First-principles data

Compound & Space group & System & Method & Remark & Result \\
\hline
ordered Cd0.5Hg0.25Zn0.25S & P-4m2, #115 & neutral Zn antisite on the Hg site (Zn_{Hg}), 32-atom cell, μ_i = μ_i(pure element) & TPSS & doubtful: it includes the strain energy of another functional's geometry & formation energy E_f -1.44 eV \\
ordered AgTa0.75Nb0.25O3 & Im-3m, #229 & - & DFT-PBEsol & doubtful: the cell and its end members may not have kept one structure & AgTaO3–AgNbO3 mixing energy (Pm-3m endmembers as reference) 0.282 meV/atom \\
Ba2GeNAs(010) & P21/m, #11 & thickness t = 6.3 Å & hybrid DFT (HSE06) & - & VBM depth below vacuum 2.91 eV \\
Sc4NS & C2/m, #12 & P dopant on a S site (P_{S}), on 1 of 6 sublattice sites & MACE-MPA-0 (machine-learned potential) & - & substitutional energy 0.87 eV \\
Co-Rh-Cu-Al compound CoRh3Cu4Al8 & Imm2, #44 & - & DFT (LDA) & - & calculated energy band gap 0.00 eV \\
Nb-V-Mo compound Nb2VMo & F-43m, #216 & - & vdW-DF-C09 & - & N(E) within ~0.4 eV of E_F 1.213 states/eV per atom \\
Sc-Au-Al compound Sc3AuAl2 & P4/mmm, #123 & (110) face, thickness t = 9.6 Å & r2SCAN+SOC & - & electron work function 3.69 eV \\
Pd3In7 & Im-3m & Ga substituting for Pd, 1 in 12 & DFT (r2SCAN) & doubtful & substitutional energy 1.82 eV \\
calcium tantalum platinum germanide (Ca2TaPt3Ge4) & P-4m2, #115 & neutral Pt vacancy (V_{Pt}) (5-fold site), 30-atom cell, μ_i = μ_i(pure element) & r2SCAN-L & doubtful: it includes the strain energy of another functional's geometry & formation energy E_f 1.43 eV \\
Na2UTe2O10 & C2/m, #12 & neutral interstitial Na (Na_{i}), 30-atom cell, μ_i = μ_i(pure element) & hybrid DFT (HSE06) & doubtful: it includes the strain energy of another functional's geometry & formation energy E_f -1.66 eV \\
RuRhCoAl3 & P3m1 & - & DFT-PBEsol & - & lowest ω_opt(Γ) (< 0 if imaginary) 190.9 cm-1 \\
digallium trisulfide (Ga2S3) & Cmc21, #36 & atomically thin sheet, 1 layer thick & r2SCAN+D3(BJ) & - & hole conductivity effective mass (directional harmonic mean) 0.614 m0 \\
TiSnSSe3 & Pm, #6 & atomically thin sheet, layer count 2 & rev-vdW-DF2 & doubtful & electron work function 5.93 eV \\
barium magnesium fluoride (Ba2MgF6) & P-3m1, #164 & (10-10) face, thickness t = 14.9 Å & r2SCAN+SOC & - & VBM depth below vacuum 6.18 eV \\
La-Zr-Sn compound LaZr2Sn & Cmcm, #63 & - & AM05 & - & N(E) within ~0.2 eV of E_F 1.199 states/eV per atom \\
Pb2SeO4F2(001) & C2/c, #15 & thickness t = 8.3 Å & SevenNet-0 (machine-learned potential) & - & surface energy γ 0.24 J/m^2 \\